Simulation summary

With TASK, we obtain for an In vacancy with one extra H atom near the interface between (001)-oriented bixbyite In₂O₃ and an amorphous Al₂O₃ overlayer (distance to interface 1: 3.7 Å, bixbyite In₂O₃ side) (remark: one site in one model; a metastable level in HSE06; the same calculation in HSE06 missed its lab check) a transition level above valence band of bixbyite In2O3 (+1/0) of 0.90 eV, a transition level above valence band of bixbyite In2O3 (0/-1) of 0.40 eV and a transition level above valence band of bixbyite In2O3 (-1/-2) of 0.56 eV.